Computed values

Within r2SCAN with semicore states, a Ga atom (bonded to 4 O at 1.82 to 1.90 Å) (the lower in coupling of 2 such) in amorphous GaZnO_x (Ga/Zn = 5/1) (defect-free, quenched sample 5) (remark: such values missed their lab check; a learned potential made the glass) is found to have a quadrupole interaction constant C_Q of the ⁷¹Ga nucleus of -12.9 MHz.
An As atom (bonded to 3 H, and to Co of the surface) of intact adsorbed AsH3 on clean Co(0001) surface (coverage 1.19 per nm²) was studied in r2SCAN+rVV10 (remark: at best metastable, as a reacted form is lower), where its bonded As–H distance equals 1.51 Å, its arsenic–cobalt bond distance to the surface equals 2.31 Å and its vertical distance above the highest heavy atom of the adsorbate-free surface equals 2.4 Å.
Within hybrid DFT (HSE06), self-trapped holes (a peroxide at charge +2) in amorphous In-Ga oxide (In:Ga = 1:5) (Fermi level at the conduction band minimum, against the perfect film) (remark: a learned potential made the glass; not checked against measurements, and a related check on crystals missed) is found to have a site-to-site standard deviation of the formation energy with E_F at the valence band maximum, q = +2 of 0.31 eV.
The reaction B-O + HCl → B-Cl + H-O of one molecule with one B-O bond in borosilicate glass with an atomic ratio B:Si = 4:15 (modeled as Si30B8O72) (at one 1.36 Å bond picked as typical, with the attacked B bonded to 3 O, and the leaving O to 1 B and 1 Si at an angle of 149° to the bond) was studied in transition-state theory on r2SCAN+rVV10 (remark: not checked against measurements; the glass is a bond-switching model; may be several orders of magnitude too high; the attacked bond doesn't fully break; no tunnelling or back reaction), where its log10 rate coefficient (s⁻¹, molecule already at the bond, 25 °C) equals -6.0 and its log10 of the rate in s⁻¹, normalized per bond, at the equilibrium gas loading for 1 bar and 25 °C equals -9.1.
A Ga atom (bonded to 4 O; 3.76 Å from the defect) at interstitial H (charge -1; as H on metal; nearest metals In at 1.7 Å, Zn at 2.7 Å, Zn at 2.9 Å, Ga at 3.3 Å and Ga at 3.8 Å) in amorphous indium gallium zinc oxide with an atomic ratio of In:Ga:Zn = 2:3:1 was studied in DFT (r2SCAN) (remark: not checked against measurements; a learned potential made the glass; usually not the lowest form at this charge; includes a lasting rearrangement of the glass; without the cell's charged background, about 0.2 eV higher per unit of positive charge; with the core hole its sign may differ), where its initial-state Ga 1s binding energy relative to the average for gallium in the defect-free film equals 0.02 eV and its initial-state ΔBE(Ga 1s) vs. the same atom without the defect equals -0.02 eV.
A free-standing (100) slab, 1.41 nm thick, of cubic trimolybdenum silicide (Pm-3n, No. 223) (11 atomic layers, both faces Mo/Si-terminated) was studied in PBEsol on rescaled r2SCAN geometries, where its N(E_F) equals 0.672 states/(eV atom).
Within hybrid DFT (HSE06), V_Al-H_i in theta-alumina (charge -1, spin 1/2, on the Al site with 4 O at a mean 1.77 Å, about Cs symmetry, nucleus: Al with 6 O at 1.85 to 2.04 Å, 1.89 Å from the atom with the most spin, mean of 2 alike) (remark: the isotropic part lacks core polarization) is found to have a principal ²⁷Al hyperfine coupling of smallest magnitude of -22.1 MHz, an intermediate-magnitude principal value of the ²⁷Al hyperfine tensor of -25.6 MHz and an aluminum-27 A-tensor principal value with the largest magnitude of -25.8 MHz.
the elementary step RhCl(PF3)2* → Rh(PF3)2* + Cl* on Cl-covered Rh(211) with 5.6 preadsorbed Cl atoms per nm² (1.78 nm² cell) was studied in harmonic transition-state theory on optB88-vdW//rev-vdW-DF2 (remark: the same calculation in rev-vdW-DF2 missed its lab check on clean surfaces' barriers; the saddle has no imaginary mode on a rigid slab; may be too fast, as any rise to the separated fragments isn't counted), where its log10(reaction probability per collision from the gas) at 300 °C, site blocking by the layer ignored equals 0.0.
Within rev-vdW-DF2, Al(Me-amd)I2 adsorbed on Al-terminated θ-CuAl2(001) (Me-amd: N,N'-dimethylacetamidinate) (remark: this method missed its lab check on binding energies) is found to have an adsorption free energy in the harmonic approximation at 300 °C and 10 Pa of -0.02 eV and an adsorption free energy in the harmonic approximation at 400 °C and 10 Pa of 0.33 eV.
free-standing graphene with a trivacancy (in a periodic sheet of 69 atoms) was studied in RPBE-D3(0) on r2SCAN+rVV10 geometries, where its total spin magnetic moment equals 1 μ_B.
An O atom (neighbours Ga at 1.81 Å (which has 4 O), Zn at 1.90 Å (4 O), Zn at 1.99 Å (4 O)) in amorphous GaZnO_x (Ga/Zn = 1/1) (defect-free, quenched sample 6, 1 eV broadening, energy scale calibrated to ZnO's measured peak) was studied in r2SCAN with half a core hole (remark: such values missed their lab check; a learned potential made the glass), where its O K-edge onset energy (σ = 0.25 Mb) equals 532.34 eV, its centre of gravity of the oxygen K-edge X-ray absorption spectrum over 528–548 eV equals 538.90 eV and its O K-edge NEXAFS peak energy (sole peak) equals 536.6 eV.
A Zn atom (bonded to 4 O; to 5 O without the defect; 3.26 Å from the defect) at interstitial H (charge -1; as H on metal; nearest metals Zn at 1.7 Å, In at 1.8 Å, Zn at 2.7 Å, Zn at 2.8 Å and Zn at 3.0 Å) in amorphous In-Ga-Zn oxide (In:Ga:Zn = 2:1:3) was studied in DFT (r2SCAN) (remark: not checked against measurements; a learned potential made the glass; usually not the lowest form at this charge; includes a lasting rearrangement of the glass; without the cell's charged background, about 0.2 eV higher per unit of positive charge; with the core hole its sign may differ), where its initial-state Zn 1s binding energy relative to the average for zinc in the defect-free film equals 0.09 eV and its initial-state ΔBE(Zn 1s) vs. the same atom without the defect equals 0.33 eV.